Mg2Pd2Ga (Immm)
functional: r2SCAN, from the optical spectrum
intraband plasma frequency: 6.84 eV